Computed values

Compound, Space group, Functional, Modulus of elasticity in shear [GPa], Elastic modulus [GPa]
Li8TiO6, "P6_3cm, No. 185", r2SCAN, 53, 129
Ca3AlN3, P21/c, r2SCAN, 53, 136
Ce6Mg23Si, Fm-3m, r2SCAN, 24, 59
ZrTiSe4, P2/m, r2SCAN+rVV10, 25, 61